OFR2 run on orthorhombic Ge6 Ta1 Ti2 (C222) finished: density of states within about 0.4 eV of the Fermi energy = 0.347 states/eV per atom
DFT-r2SCAN run on hexagonal Au3 Li1 Na2 (P6₃/mmc) finished: density of states within about 0.4 eV of the Fermi energy = 0.241 states/eV per atom
rev-vdW-DF2 run on Zr3NbS8 (R-3m) finished: density of states within about 0.4 eV of the Fermi energy = 0.318 states/eV per atom
DFT-PBEsol run on La6SiP2S3 (C2/m), neutral La vacancy (next to 2 P, 3 S and 1 Si), 36-atom cell (remark: doubtful: it relaxed to a cell whose proportions differ from the given one's by over 8%) finished: density of states within about 0.4 eV of the Fermi energy = 0.314 states/eV per atom